Simulation summary

| crystal | functional | C-Si bond length in the transition state (breaking bond) [Å] | ν_imag of the transition state (magnitude, slab frozen) [cm-1] | net charge on the adsorbate at the saddle point (Bader partitioning) [e] | ΔZPE‡ (forward) [eV] |
|---|---|---|---|---|---|
| elementary step Si(CH₃)₂(CHCH₂)* → Si(CH₃)₂* + CH₂CH* over Al/Cu-terminated η2-CuAl(001) with lattice axes ordered b < c < a | rev-vdW-DF2 | 2.87 | 113 | -0.55 | -0.04 |